When Cu2MgCr4S8 [R-3m, No. 166] is calculated with r2SCAN meta-GGA, the VBM offset between the two spin channels is 0.07 eV and the fully spin-polarised energy range at the bottom of the conduction band is 0.28 eV.

We ran r2SCAN+rVV10 shifted to the HSE06 gap on C6H10N3O6PZn [P-1] and found that its long-wavelength refractive index is 1.64, its ε_∞ is 2.70, its RI at 589 nm is 1.66, its double refraction at long wavelengths is 0.138, its optical birefringence at 589 nm is 0.148 and its V-number is 49.

When LaPd2Al4Si [P4/nmm, No. 129] is calculated with r2SCAN meta-GGA, the shear elastic modulus is 54.4 GPa, the Young's modulus E is 140 GPa, the Poisson ratio (ν) is 0.29, the D_calc is 5.47 g/cc, the bulk modulus is 110 GPa and the universal elastic anisotropy index is 0.11.

We ran r2SCAN meta-GGA on Ba2RuO5(OH) [Cm, No. 8] and found that its average Bader charge of Ba is 1.64 e, its average Bader charge of Ru is 2.33 e, its average Bader charge of O is -1.03 e and its average Bader charge of H is 0.57 e.

When Co2(AsO4)Cl [P21/m, No. 11] is calculated with r2SCAN+U, the average Bader charge of Co is 1.41 e, the average Bader charge of As is 2.84 e, the average Bader charge of O is -1.25 e and the average Bader charge of Cl is -0.67 e.

We ran r2SCAN meta-GGA on Mn2Pd6Sn [P-1, No. 2] and found that its absolute value of the spin moment μ_S at the Mn site (SOC included) is 4.13 μ_B.

We ran r2SCAN+U on Rb2UI4Cl2 [C2/m] and found that its CBM effective mass is 18.00 m_0.

When AgAuF5 [P-1] is calculated with r2SCAN meta-GGA, the E(VB) − E(VB−1) in the spin channel of the valence-band maximum is 0.01 eV.

We ran r2SCAN meta-GGA on Ti2V3W2 [R-3m, No. 166] and found that its Ti–V nearest-neighbor distance is 2.64 Å, its minimum V–V interatomic distance is 2.69 Å and its minimum W–W interatomic distance is 2.69 Å.

We ran r2SCAN+rVV10 on Fr3O4At [Imm2, No. 44] and found that its electron effective mass along a is 0.72 m_0, its electron effective mass along [001] is 0.99 m_0 and its electron mass parallel to the b-axis is 3.3 m_0.

When Ba2Al3O6F [P-1, No. 2] is calculated with r2SCAN meta-GGA, the pressure coefficient of the band gap dE_g/dP is 72.3 meV/GPa, the calculated hydrostatic deformation potential of the gap (dE_g/dlnV) is -5.89 eV, the calculated a_V (lowest direct gap) is -6.22 eV and the bulk modulus is 81.4 GPa.

When SrUO2(SeO3)2 [P-1, No. 2] is calculated with r2SCAN meta-GGA, the electron effective mass m_n* (density of states) is 32 m_0, the 300 K effective density of conduction-band states N_C is 4.6e+21 cm⁻³, the gap to the next-higher conduction band is 0.06 eV, the hole effective mass is 5.8 m_0, the m*_DOS,h is 8.5 m_0 and the valence band effective density of states N_v at 300 K is 6.2e+20 cm⁻³.